First-principles data

| Compound | Space group | System | Method | Remark | Result |
|---|---|---|---|---|---|
| YNiGa | Pnma | - | mTASK | - | density of states within about 0.4 eV of the Fermi level 0.573 states/eV per atom |
| CuInSe$_{3}$Sr(010) surface | #11 | 8.1 Å thick film | DFT-PBEsol | - | surface energy 0.46 J/m² |
| Cs$_{2}$Po$_{5}$(001) surface | #12 | 10.6 Å thick film | DFT-HSE06 | - | calculated band gap 0.71 eV |
| Au3In4 | I-43d | neutral In vacancy, 28-atom cell | rMS-RPBEl | doubtful | density of states within about 0.4 eV of the Fermi level 0.317 states/eV per atom |
| PtSSe | #8 | two-dimensional (2D) nanosheet, 1L | HSE06+D3 | - | calculated band gap 2.33 eV |
| Mg$_{4}$O$_{8}$SiTi | #12 | neutral interstitial O, 28-atom supercell | DFT-HSE06 | - | calculated widest gap near the Fermi level 4.819 eV; calculated gap between filled and empty levels 4.819 eV |
| URuGa | P-62m | (10-10) surface, 5.8 Å film | DFT-r2SCAN | - | work function 3.10 eV |
| NbRu3Co2Al4 | P4mm | neutral Al vacancy (site 3 of 4), 40-atom cell, from the pure elements | PET-OMat-S (machine-learned potential) | - | formation energy 4.20 eV |
| Cl$_{2}$Cs | #139 | - | DFT-r2SCAN | - | lattice constant a 4.775 Å; lattice constant c 20.76 Å |
| AlLaO$_{3}$ | #140 | Ba substitutional on La, doped with 12.5% barium | DFT-PBEsol | - | lattice constant a 5.354 Å; lattice constant c 7.592 Å; mean distance from the doped site to its 12 nearest neighbours 2.751 Å; change in volume per atom 0.891 % |
| Ba2TiSnO6 | Fm-3m | neutral Sn interstitial, 30-atom cell | DFT-PBEsol | - | largest shift of a host atom 1.199 Å |
| LiIO3 | P63 | (10-10) surface, 9.4 Å film | vdW-DF-C09 | doubtful: it includes the strain energy of another functional's geometry | surface energy 0.90 J/m² |
| CHfNbSn | #164 | neutral vacant Hf site, 32-atom supercell, referenced to the pure elements | AM05 | doubtful: it includes the strain energy of another functional's geometry | formation energy 4.43 eV |
| Ag$_{2}$HgLa$_{4}$Sn | #47 | - | DFT-r2SCAN | - | density 7.792 g/cm³; mean distance to the nearest neighbour 3.338 Å; lattice constant a 3.825 Å; lattice constant b 7.723 Å; lattice constant c 7.867 Å; mean distance from Ag to its 14 nearest neighbours 3.558 Å |
| V7Ge | I4/mmm | neutral Ge-on-V antisite (site 2 of 3), 32-atom cell | DFT-HSE06 | - | density of states within about 0.4 eV of the Fermi level 0.655 states/eV per atom |
| orthorhombic BeN$_{2}$Si | #33 | Sb substitutional on Be, 1 out of 8 | DD-r²SCANH | - | calculated widest gap near the Fermi level 2.353 eV; calculated gap between filled and empty levels 1.776 eV; net spin moment of the cell 1 μB |
| LaPd$_{7}$ | #225 | neutral interstitial La, in the palladium-rich limit, using a cell of 32 atoms | optB88-vdW | doubtful: it includes the strain energy of another functional's geometry | formation energy 7.13 eV |
| Co$_{5}$Pd(110) surface | #123 | 3.6 Å thick film | r²SCAN+SOC | - | magnetic moment 1.63 μB per atom |
| AgFrS | #63 | neutral interstitial Fr, 24-atom supercell | DFT-HSE06 | - | calculated widest gap near the Fermi level 2.455 eV; calculated gap between filled and empty levels 0.000 eV |
| Hg$_{2}$MgSe$_{3}$(100) surface | #44 | 10.8 Å thick film | BEEF-vdW | - | calculated band gap 1.02 eV |
| Zr4IrGa | I422 | - | DFT-r2SCAN | - | lattice constant a 6.666 Å; lattice constant c 5.415 Å |
| InMgPt(100) surface | #107 | 12.1 Å thick film | DFT-PBEsol | - | surface energy 1.28 J/m² |
| orthorhombic BW(100) surface | - | 7.9 Å thick film | DFT-PBEsol | - | surface energy 4.06 J/m² |
| orthorhombic AgGaS$_{2}$(010) surface | - | 11.9 Å thick film | r²SCAN+D3(BJ)-ATM | - | ionization energy 6.17 eV |
| Cd4MnS4Se | I-4 | - | MACE-MPA-0 (machine-learned potential) | - | lowest optical phonon at the zone centre (negative if imaginary) 50.68 cm⁻¹ |
| NbRu$_{2}$Ta$_{2}$W | #65 | - | WC | doubtful: it includes the strain energy of another functional's geometry | formation energy -0.26 eV per atom |
| In$_{2}$S$_{4}$Te | #12 | - | r²SCAN+D3(BJ) | doubtful: the cell and its end members may not have kept one structure | energy of mixing from In2Te5 and In2S5 in the C2/m structure -144.5 meV/atom |
| Ba2Pt3CuGe4 | C222 | - | HISS | - | density of states within about 0.4 eV of the Fermi level 0.369 states/eV per atom |
| CaCdI$_{4}$ | #12 | two-dimensional (2D) nanosheet, 1L | HSE06+D3 | - | calculated band gap 3.50 eV |
| AsGa$_{3}$In$_{4}$P$_{6}$ | #160 | Ge substitutional on P (site 1 of 6), 1 out of 18 | rVV10 | doubtful: it includes the strain energy of another functional's geometry | substitution energy 0.97 eV |
| At$_{3}$CsK$_{2}$(10$\bar{1}$0) surface | #164 | 9.0 Å thick film | DFT-r2SCAN | - | calculated smallest direct gap 2.852 eV |
| AgAuK$_{2}$S$_{2}$(010) surface | #12 | 9.5 Å thick film | DFT-r2SCAN | - | electron affinity 2.14 eV |